{"compound": "β-Zr2O(PO4)2", "method": "DFT-r2SCAN", "remark": "without LO-TO splitting", "highest Γ-point phonon frequency [cm^-1]": 1287}
{"compound": "KHf4CN4", "space_group": "R-3m", "method": "time-dependent LDA", "TDDFT principal electron energy-loss peak position [eV]": 23.2}
{"compound": "Sr2Mg(BO3)2", "space_group": "R-3m", "method": "DFT-r2SCAN", "formation energy from the elements [eV/atom]": -3.0}
{"compound": "BaSr3", "space_group": "Pm-3m", "system": "wavelength: 633, thickness: 10", "method": "DFT-r2SCAN", "width of the photon-energy range with indefinite permittivity [eV]": 0.00}
{"compound": "HoCuPF", "space_group": "P4/nmm", "method": "DFT-r2SCAN", "V/N [Å³ per atom]": 14}
{"compound": "YCd2SbO6", "space_group": "R3", "method": "DFT-HSE06", "V/N [Å³ per atom]": 13}
{"compound": "Li2Al5H", "space_group": "I-4m2", "method": "DFT-r2SCAN", "net magnetization [μ_B/atom]": 0.0}
{"compound": "Na2CoScO4", "space_group": "P2/m", "method": "r2SCAN+rVV10", "theoretical density [g/cc]": 4.30, "decomposition energy (negative if stable) [meV/atom]": 71, "cohesive energy [eV/atom]": 5.19}
{"compound": "36H-SiC", "method": "r2SCAN+rVV10", "formation energy from the elements [eV/atom]": -0.3, "observed": "SiC (phase not stated): formation enthalpy -65.3 kJ/mol (298 K, marked uncertain)"}
{"compound": "Heusler Ru2VGa", "method": "DFT-r2SCAN", "theoretical density [g/cc]": 10.06, "decomposition energy (negative if stable) [meV/atom]": -146, "cohesive energy [eV/atom]": 5.58, "total density of states (TDOS) at E_F [per eV per atom]": 0.13}
{"compound": "GeSi3", "space_group": "I-42d", "method": "DFT-r2SCAN", "V/N [Å³ per atom]": 21}
{"compound": "BiMg2GaTe2", "space_group": "P63/mmc", "method": "HSE06 with spin-orbit coupling", "HSE06 band gap including spin–orbit coupling [eV]": 0.00}
{"compound": "CsCaBr3", "space_group": "Pnma", "method": "r2SCAN+rVV10", "theoretical density [g/cc]": 3.81, "decomposition energy (negative if stable) [meV/atom]": -16, "cohesive energy [eV/atom]": 3.74, "observed": "CsCaBr3 (Pm-3m): density 3.72 g/cm³ (Eu2+-doped)"}
{"compound": "ZnTiN2", "space_group": "I-42d", "method": "DFT-HSE06", "calculated direct gap E_g^dir [eV]": 3.70}
{"compound": "AgSrO2", "space_group": "P4/mmm", "method": "r2SCAN+rVV10, for the best-conducting or the mean polarisation", "interband onset energy (interband ε₂ = 1, best-conducting or average polarisation) [eV]": 2.21, "energy of the lowest-lying plasmon mode for the most conducting or the mean polarization [eV]": 2.33}
{"compound": "KLuCdPo3", "space_group": "Cmcm", "method": "r2SCAN+rVV10", "formation energy from the elements [eV/atom]": -1.0}